DFT results

Crystal	System	Functional	Remark	Result
gaseous Rh(MeCp)2	name: bis(methylcyclopentadienyl)rhodium	ωB97M-V//ωB97X-D3(BJ)	not checked against measurements	IP_vert 4.84 eV; adiabatic ionization energy (AIE) 4.63 eV
gaseous MoCl3(OEt)	name: trichloro(ethoxo)molybdenum	B2GP-PLYP-D3(BJ)//ωB97X-D3(BJ)	not checked against measurements	IP_vert 8.01 eV; adiabatic ionization energy (AIE) 7.71 eV; vertical electron affinity (VEA) 1.25 eV; adiabatic EA 2.24 eV; vertical photodetachment energy of the anion 3.06 eV
gaseous SnHI	name: hydridoiodotin	PBE0-D3(BJ)//ωB97X-D3(BJ)	not checked against measurements	IP_vert 8.67 eV; adiabatic ionization energy (AIE) 8.60 eV; adiabatic EA 1.62 eV
gaseous MoO2Cl(OiPr)	name: chloro(isopropoxo)dioxomolybdenum	PBE0-D3(BJ)//ωB97X-D3(BJ)	not checked against measurements	IP_vert 10.80 eV; vertical electron affinity (VEA) 0.91 eV; adiabatic EA 1.84 eV; vertical photodetachment energy of the anion 2.56 eV
gaseous WCl5(OEt)	name: pentachloro(ethoxo)tungsten	r²SCAN-D4//ωB97X-D3(BJ)	not checked against measurements	IP_vert 9.99 eV; vertical electron affinity (VEA) 3.11 eV; adiabatic EA 3.38 eV; vertical photodetachment energy of the anion 3.47 eV
gaseous Te(NH2)(NEtMe)	name: amido(ethylmethylamido)tellurium	ωB97M-V//ωB97X-D3(BJ)	not checked against measurements	IP_vert 7.99 eV; adiabatic EA 0.29 eV; vertical photodetachment energy of the anion 1.72 eV
gaseous SiH3(OEt)	name: ethoxysilane	ωB97M-V//ωB97X-D3(BJ)	not checked against measurements	IP_vert 10.46 eV; adiabatic ionization energy (AIE) 9.89 eV
gaseous Mo(EtCp)(CO)2	name: dicarbonyl(ethylcyclopentadienyl)molybdenum	B2GP-PLYP-D3(BJ)//ωB97X-D3(BJ)	-	IP_vert 7.09 eV
gaseous HfCp(NMe2)2	name: (cyclopentadienyl)bis(dimethylamido)hafnium	B2GP-PLYP-D3(BJ)//ωB97X-D3(BJ)	not checked against measurements	IP_vert 5.36 eV; adiabatic ionization energy (AIE) 5.16 eV
gaseous Co(tBu-dad)	name: (1,4-di-tert-butyl-1,4-diazabutadiene)cobalt	PBE0-D3(BJ)//ωB97X-D3(BJ)	not checked against measurements; a ground state's spin is unsure	IP_vert 5.44 eV; adiabatic ionization energy (AIE) 5.28 eV; adiabatic EA 0.94 eV; vertical photodetachment energy of the anion 1.03 eV
gaseous GeEtCl2	name: dichloro(ethyl)germanium	B2GP-PLYP-D3(BJ)//ωB97X-D3(BJ)	not checked against measurements	IP_vert 8.52 eV; adiabatic ionization energy (AIE) 7.50 eV; vertical electron affinity (VEA) 1.94 eV; adiabatic EA 2.80 eV; vertical photodetachment energy of the anion 3.36 eV
gaseous Si(iBu)Cl3	name: trichloro(isobutyl)silane	ωB97M-V//ωB97X-D3(BJ)	not checked against measurements	IP_vert 10.83 eV; adiabatic ionization energy (AIE) 9.92 eV; vertical photodetachment energy of the anion 2.44 eV
gaseous Ni(CO)3(thf)	name: tricarbonyl(tetrahydrofuran)nickel	PBE0-D3(BJ)//ωB97X-D3(BJ)	not checked against measurements; the double hybrid and the other functionals disagree	IP_vert 7.41 eV; adiabatic ionization energy (AIE) 6.74 eV
gaseous GaCl(PH3)	name: chloro(phosphine)gallium	r²SCAN-D4//ωB97X-D3(BJ)	not checked against measurements	IP_vert 8.88 eV; adiabatic ionization energy (AIE) 8.11 eV; vertical electron affinity (VEA) 0.21 eV; adiabatic EA 0.34 eV; vertical photodetachment energy of the anion 0.47 eV
gaseous GaCl(NH3)	name: amminechlorogallium	r²SCAN-D4//ωB97X-D3(BJ)	not checked against measurements	IP_vert 8.62 eV; adiabatic ionization energy (AIE) 7.96 eV
gaseous Zr(OtBu)3	name: tris(tert-butoxo)zirconium	PBE0-D3(BJ)//ωB97X-D3(BJ)	not checked against measurements	IP_vert 5.79 eV; adiabatic ionization energy (AIE) 5.50 eV; vertical electron affinity (VEA) 0.16 eV; adiabatic EA 0.24 eV; vertical photodetachment energy of the anion 0.26 eV
gaseous ReO2(NH2)	name: amidodioxorhenium	B2GP-PLYP-D3(BJ)//ωB97X-D3(BJ)	not checked against measurements	IP_vert 9.01 eV; adiabatic ionization energy (AIE) 8.85 eV; vertical electron affinity (VEA) 0.64 eV; adiabatic EA 1.41 eV; vertical photodetachment energy of the anion 2.19 eV
gaseous SnCl3(OPh)	name: trichloro(phenoxo)tin	B2GP-PLYP-D3(BJ)//ωB97X-D3(BJ)	not checked against measurements	IP_vert 8.89 eV; adiabatic ionization energy (AIE) 8.26 eV; vertical electron affinity (VEA) 1.19 eV; adiabatic EA 2.45 eV; vertical photodetachment energy of the anion 3.67 eV
gaseous In(MeCp)Me	name: methyl(methylcyclopentadienyl)indium	PBE0-D3(BJ)//ωB97X-D3(BJ)	not checked against measurements	IP_vert 6.44 eV; adiabatic ionization energy (AIE) 5.73 eV; vertical electron affinity (VEA) 0.90 eV; adiabatic EA (anion rearranges during geometry optimization) 1.67 eV; vertical photodetachment energy of the anion in its rearranged form 2.28 eV
gaseous BI	name: boron monoiodide	B2GP-PLYP-D3(BJ)//ωB97X-D3(BJ)	-	IP_vert 9.25 eV; adiabatic ionization energy (AIE) 9.04 eV
gaseous SiOI	name: iodooxosilicon	ωB97M-V//ωB97X-D3(BJ)	not checked against measurements	IP_vert 9.45 eV; vertical electron affinity (VEA) 2.78 eV; adiabatic EA 3.42 eV; vertical photodetachment energy of the anion 3.62 eV
gaseous 2-C4F6	name: hexafluoro-2-butyne	B2GP-PLYP-D3(BJ)//ωB97X-D3(BJ)	-	IP_vert 12.70 eV; adiabatic ionization energy (AIE) 12.22 eV; adiabatic EA 0.87 eV
gaseous Zn(OMe)2	name: dimethoxozinc	r²SCAN-D4//ωB97X-D3(BJ)	not checked against measurements	IP_vert 9.06 eV; adiabatic ionization energy (AIE) 8.89 eV; adiabatic EA 0.53 eV; vertical photodetachment energy of the anion 1.76 eV
gaseous V(SH)4	name: tetrakis(sulfanyl)vanadium	ωB97M-V//ωB97X-D3(BJ)	not checked against measurements; unsure, as CCSD(T) disagrees	IP_vert 8.73 eV; adiabatic ionization energy (AIE) 8.41 eV; vertical electron affinity (VEA) 2.69 eV; adiabatic EA 3.22 eV; vertical photodetachment energy of the anion 3.64 eV
gaseous Ru(OMe)2	name: dimethoxoruthenium	PBE0-D3(BJ)//ωB97X-D3(BJ)	not checked against measurements	IP_vert 8.18 eV; vertical electron affinity (VEA) 1.17 eV; adiabatic EA 1.32 eV; vertical photodetachment energy of the anion 1.46 eV
gaseous TeF5	name: tellurium pentafluoride	PBE0-D3(BJ)//ωB97X-D3(BJ)	not checked against measurements	IP_vert 11.97 eV; adiabatic ionization energy (AIE) 10.78 eV; vertical electron affinity (VEA) 4.12 eV; vertical photodetachment energy of the anion 5.78 eV
gaseous SbCl2(NCO)	name: dichloro(isocyanato)antimony	CCSD(T)//ωB97X-D3(BJ)	not checked against measurements	IP_vert 10.86 eV; adiabatic ionization energy (AIE) 10.23 eV; vertical electron affinity (VEA) 0.44 eV; adiabatic EA 1.90 eV; vertical photodetachment energy of the anion 3.61 eV
gaseous VBr4	name: vanadium tetrabromide	B2GP-PLYP-D3(BJ)//ωB97X-D3(BJ)	not checked against measurements; the double hybrid and the other functionals disagree	IP_vert 7.56 eV; adiabatic ionization energy (AIE) 7.67 eV
gaseous AlCl(OMe)	name: chloro(methoxo)aluminium	PBE0-D3(BJ)//ωB97X-D3(BJ)	not checked against measurements	IP_vert 8.70 eV; adiabatic ionization energy (AIE) 7.44 eV; vertical electron affinity (VEA) 1.38 eV; adiabatic EA 1.85 eV; vertical photodetachment energy of the anion 2.34 eV
gaseous SbOBr3	name: tribromooxoantimony	PBE0-D3(BJ)//ωB97X-D3(BJ)	not checked against measurements	IP_vert 10.25 eV; adiabatic ionization energy (AIE) 9.65 eV; vertical electron affinity (VEA) 2.23 eV; adiabatic EA 3.26 eV; vertical photodetachment energy of the anion 4.00 eV
gaseous SeH(SiH3)	name: hydrido(silyl)selenium	CCSD(T)//ωB97X-D3(BJ)	not checked against measurements	IP_vert 9.45 eV; adiabatic ionization energy (AIE) 9.19 eV
gaseous BH(OH)	name: hydrido(hydroxo)boron	r²SCAN-D4//ωB97X-D3(BJ)	not checked against measurements	IP_vert 8.57 eV; adiabatic ionization energy (AIE) 7.15 eV; adiabatic EA -0.11 eV; vertical photodetachment energy of the anion 0.15 eV